Formula	Space group	Method	Result
cubic LaYPtPd	#216	rVV10	formation enthalpy -0.99 eV atom⁻¹
orthorhombic Fe2CoNi	#22	GGA-PBEsol	net spin moment 1.81 Bohr magnetons per atom